Calculated properties

## fluorine-terminated bixbyite-type Y2O3(111) with a F surface density of 3.1 nm⁻², ligand transfer F* + SiHCl(CH3)2 → Cl* + SiHF(CH3)2, which hands Cl to a top Y atom (originally bonded to 3 O and 3 F), surface area of 1.94 nm² per cell
r²SCAN+rVV10 results
length of the newly formed Cl-Y bond in the product: 2.78 Å